First-principles data

Formula; System; Functional; Remark; Result
free-standing (011) slab of polar orthorhombic (Pca21) Hf0.5Zr0.5O2 with 8 cation layers; polar axis c, Hf and Zr in alternate planes, with 2 × (F⁻ added on the positive face and O replaced by F on the negative face) per 37 Å² cell, faces named by its polarization as cut; r2SCAN+rVV10; "not checked against measurements; the film left that phase as it relaxed, and what it became depends on the search"; "average cation Bader charge in cation layer 7 (counted from the positive polar surface) 2.67 e; average cation Bader charge in cation layer 8 (counted from the positive polar surface) 2.64 e"
bare ruthenium(0001); "reaction Ru(dmbd)(CO)3 → C9H9O3Ru* + H* (by C-H scission; Ru(dmbd)(CO)3 = tricarbonyl(2,3-dimethylbutadiene)ruthenium) at a full inhibitor layer of butylphosphonic acid (bound by BuPO3H2 → PC4H10O3* + ½ H2; 5.7 per nm²), 1.57 nm² supercell, gas pressure 10 Pa"; transition-state theory on rev-vdW-DF2//r2SCAN+rVV10; "not checked against measurements; a structure isn't fully relaxed; a surface atom is drawn up, over an unknown barrier; from a constrained structure, not a true saddle; the final products' energy is unknown; the reference layer relaxed to a lower form; with estimated vibrations"; "base-10 logarithm of the per-site net rate in s⁻¹ at 150 °C, assuming no competing reactions -94.8; base-10 logarithm of the per-site net rate in s⁻¹ at 250 °C, assuming no competing reactions -77.2; base-10 logarithm of the per-site net rate in s⁻¹ at 350 °C, assuming no competing reactions -65.3"